Simulation summary

| Crystal | Space group | System | Theory | Remark | Result |
|---|---|---|---|---|---|
| BaReN<sub>3</sub> | Cmcm, orthorhombic | - | r2SCAN+rVV10 | - | volume 16.0 Å^3/atom |
| MgZr<sub>2</sub>Ti | P4/mmm, tetragonal | - | optB88-vdW | - | volume 21.4 Å^3/atom |
| SrPb<sub>2</sub>Bi | P4/mmm, tetragonal | +1.6% biaxial strain in (110), no Poisson relaxation | LDA (VWN) | - | Fermi velocity averaged over the Fermi surface 6.274 10⁵ m/s |
| NbReS<sub>3</sub>Se | P3m1, trigonal | - | r2SCAN+D3(BJ) | - | wavenumber of the lowest-lying optical phonon at the Brillouin zone centre (negative if imaginary) 29.31 cm-1 |
| Cd2SeTe | P4/mmm | - | PBEsol | - | formation enthalpy -0.34 eV/atom |
| Sr<sub>2</sub>Cu | I4/mcm, tetragonal | constrained to the Sr<sub>2</sub>Au lattice | PBEsol | - | ρ<sub>0λ</sub> along c 17.77 10⁻¹⁶ Ω m² |
| HfZr2Rh6Ga3 | Immm | - | PBEsol | - | calculated band gap E<sub>g</sub> 0.00 eV |
| AuAgBi<sub>4</sub> | P4/mmm, tetragonal | - | optPBE-vdW | - | volume 30.0 Å^3/atom |
| Cu<sub>2</sub>PbSTeSe | P2<sub>1</sub>, monoclinic | - | r2SCAN+SOC | doubtful: it includes the strain energy of another functional's geometry | formation enthalpy -0.21 eV/atom |
| In<sub>4</sub>GaAsSb<sub>4</sub> | Imm2, orthorhombic | +2.4% (001) biaxial strain | PBEsol | - | wavenumber of the lowest-lying optical phonon at the Brillouin zone centre (negative if imaginary) 34.41 cm-1 |
| Mg<sub>2</sub>ScWS<sub>3</sub>O<sub>3</sub> | P1, triclinic | - | PBEsol | - | volume 15.6 Å^3/atom |
| LiNi | R-3m, rhombohedral | constrained to the MgNi lattice | r2SCAN | - | calculated band gap E<sub>g</sub> 0.00 eV |
| orthorhombic PtSi | Pnma | +2% uniaxial strain along [001] | vdW-DF-C09 | - | electronic density of states near the Fermi level (within about 0.2 eV) 0.257 states/eV per atom; strain-induced change in total energy 3.631 meV atom⁻¹; uniaxial stress (tension positive) 3.641 GPa |
| MgLa<sub>2</sub>Zn<sub>3</sub>Al<sub>4</sub> | P-4m2, tetragonal | - | r2SCAN | - | lattice parameter a 4.345 Å; lattice constant c 11.02 Å; density ρ 4.839 g/cc; average nearest-neighbor distance 2.718 Å |
| GaAl<sub>2</sub>PAs<sub>2</sub> | I-4m2, tetragonal | -1% uniaxial strain parallel to [001] | WC | - | calculated band gap E<sub>g</sub> 1.31 eV |
| Ca3NF3 | P21/m | - | PBEsol+D3 | doubtful | m<sub>h</sub>* (harmonic average over directions) 1.590 m0 |